{"compound": "Hf1 O4 Zr1", "space_group": "#7", "system": "C-vacancy pair (C_O–V_O), polar orthorhombic phase, Hf and Zr in alternate (001) planes, charge -1, spin 1/2, on the O site with 1 Hf and 2 Zr at a mean 2.11 Å and the O site with 2 Hf and 2 Zr at a mean 2.19 Å, about C1 symmetry, nucleus: Zr with 6 O at 2.11 to 2.23 Å, with the most spin", "method": "DD-PBE0 on HSE06 geometries", "remark": "this charge is never the stable one; the isotropic part lacks core polarization", "Zr-91 spin-dipolar hyperfine constant A_dip (A∥ = A_iso + 2A_dip) [MHz]": -17.5}